First-principles data

Calculations on orthorhombic LaScO3 with Boltzmann equation in r2SCAN yield an off-diagonal share of the lattice thermal conductivity at 300 K from r2SCAN Boltzmann transport of 8.54 %, an anisotropy factor κ_lat(max)/κ_lat(min) at T = 300 K from the BTE with the r2SCAN meta-GGA of 1.17, a r2SCAN BTE phonon thermal conductivity κph in the direction of poorest heat conduction at 300 K of 4.71 W/(m K), a mean fractional phonon linewidth at T = 300 K from r²SCAN Boltzmann transport calculations of 2.64 % and a directionally averaged lattice contribution to the thermal conductivity at 300 K (DFT, r2SCAN) of 5.13 W/(m K).
Calculations on rhombohedral Sr2NiSi [R3m, #160] with r2SCAN, with independent particles yield a k (film, λ = 365 nm) of 1.24 and a film refractive index at 365 nm of 1.24.
With r2SCAN+rVV10, we obtain for tetragonal NaInGeSe4 [I-4, #82] a total magnetic moment per atom of 0.00 μ_B/atom.
With r2SCAN, we obtain for a (20-21)-oriented hexagonal Sr2Au6Ge3 surface [P-62m, #189] a surface energy per unit area of 0.79 J/m^2.
Calculations on trigonal GeSiO4 [P3121, #152] with HSE06 yield a calculated energy band gap of 6.45 eV.
Calculations on GeSb4S4 [P-3m1] with r2SCAN+rVV10 yield a crystallographic density Dx of 5.04 g/cc, an energy above the lowest-energy combination of other phases of 100 meV/atom, an E_coh of 3.21 eV atom⁻¹ and a density of states at the Fermi energy of 0.03 per eV per atom.
Calculations on cubic TbBi [Pm-3m, #221] with r2SCAN+rVV10 yield a heat of formation of -0.78 eV atom⁻¹.
Calculations on orthorhombic Cu4Te5Se [Pmmn, #59] with r2SCAN yield a K0 of 58 GPa.
With r2SCAN+U, we obtain for NiIrO4 [Cmmm] a heat of formation of -1.00 eV atom⁻¹.
Calculations on monoclinic KCu4MgV3O13 [P21/m, #11] with r2SCAN+U, with PBEsol+U's ε∞ yield a highest zone-centre vibrational frequency including the LO shift of 991 cm⁻¹.
Calculations on melilite-type Sm2Be2GeO7 with r2SCAN+rVV10 yield a K0 of 167 GPa.
Calculations on tetragonal Hf2Si [I4/mcm, #140] with a learned potential, harmonic, on a structure that the potential relaxed and DFT didn't yield a wavenumber of the lowest-lying q = 0 optical phonon computed with an ML potential (negative for an unstable mode) of 109 cm⁻¹, an ω_max(Γ) (MLIP, no LO-TO splitting) of 343 cm⁻¹, a phonon ω_min over cell-doubling q (ML potential, < 0 if imaginary) of 81 cm⁻¹, a MLIP minimum phonon frequency ω_min (negative if imaginary, otherwise 0) of 0 cm⁻¹, a MLIP maximum phonon frequency of 344 cm⁻¹ and a first moment of the normalised phonon DOS from a machine-learned potential of 188 cm⁻¹.
Calculations on a (11-20)-oriented trigonal Hf2CuGa3 surface [P3m1, #156] with r2SCAN yield an electron work function of 4.44 eV.
Calculations on a (30-4)-oriented monoclinic Mg4ZnSe5 surface [P21, #4] with r2SCAN yield a surface energy per unit area of 0.48 J/m^2.
With r2SCAN+rVV10, we obtain for orthorhombic Sn2SeS [Pmc21, #26] an average volume per atom of 25.9 Å³/atom.
Calculations on CaAsP2 [P-1] with HSE06 yield a calculated energy band gap of 0.00 eV.
Calculations on a (110)-oriented orthorhombic Sr2Sc2O5 surface [Cmce, #64] with r2SCAN (remark: perhaps lowered by a distortion) yield a surface energy per unit area of 0.87 J/m^2.
With vdW-DF3-opt2, we obtain for rhombohedral Sn2O3 [R-3, #148] a heat of formation of -1.62 eV atom⁻¹.
Calculations on a (100)-oriented cubic Ba4O3 surface [Pm-3m, #221] with r2SCAN+rVV10 yield an electron work function of 2.19 eV.
Calculations on ScCoSn [Pnma] with r2SCAN yield a crystallographic density Dx of 6.64 g/cc, an energy above the lowest-energy combination of other phases of 23 meV/atom, an E_coh of 4.43 eV atom⁻¹ and a density of states at the Fermi energy of 0.32 per eV per atom.
With r2SCAN, we obtain for orthorhombic Ru3IrO8 [Immm, #71] a crystallographic density Dx of 8.22 g/cc, an energy above the lowest-energy combination of other phases of 0 meV/atom, an E_coh of 5.20 eV atom⁻¹ and a density of states at the Fermi energy of 0.39 per eV per atom.
With r2SCAN, we obtain for cubic HfP [Fm-3m, #225] an average volume per atom of 17.8 Å³/atom.
With r2SCAN+rVV10, we obtain for ZnIn2S4 [R3m] a phonon mean free path at 50% cumulative lattice thermal conductivity at 300 K (BTE, r2SCAN) of 31.9 nm, a Tr(κL)/3 of the isotopically pure material at 300 K (BTE, r2SCAN functional) of 3.90 W/(m K) and a four-phonon scattering fraction for heat-carrying modes at 300 K from the Boltzmann transport equation with r2SCAN of 13.0 %.
Calculations on Bi2MoO6 [Pca21] (gap: HSE06, wavelength: 589, thickness: 500) with r2SCAN with independent particles and HSE06's gap, at long wavelengths yield a static refractive index in the independent-particle approximation of 2.374 and an independent-particle birefringence Δn in the long-wavelength limit of 0.088.
Calculations on orthorhombic YAlO3 with r2SCAN yield a κL along the highest-κ direction at 300 K (r2SCAN, BTE) of 12.29 W/(m K).
Calculations on rhombohedral MgZrO3 [R3c, #161] with HSE06 yield an average volume per atom of 11.4 Å³/atom.
With r2SCAN, we obtain for a (120)-oriented orthorhombic MgGeN2 surface a surface energy per unit area of 1.95 J/m^2.
Calculations on famatinite Cu3SbS4 with r2SCAN yield a shear modulus G of 30 GPa and a Young's modulus of 80 GPa.
Calculations on hexagonal Na6WP4 [P63mc, #186] with perturbation theory (r2SCAN) yield a high-frequency dielectric constant used as input to AMSET of 5.7.
With r2SCAN+U, we obtain for triclinic AlW3O8 [P-1, #2] a calculated lowest direct bandgap of 1.24 eV.
With r2SCAN, quasi-harmonic to first order, we obtain for FeCo2Sn3 [Pmma] a r²SCAN orientation-averaged coefficient of linear thermal expansion at 300 K of 15.4 ×10⁻⁶ K⁻¹, an average linear thermal expansion coefficient from 300 to 1000 K calculated with r2SCAN of 16.0 ×10⁻⁶ K⁻¹, an average Grüneisen parameter at 300 K (r2SCAN) of 1.97 and an αV BT (300 K, r²SCAN) of 4.48 MPa/K.
With r2SCAN+U, we obtain for La2MgNiO6 [R-3] a total magnetic moment per atom of 0.00 μ_B/atom.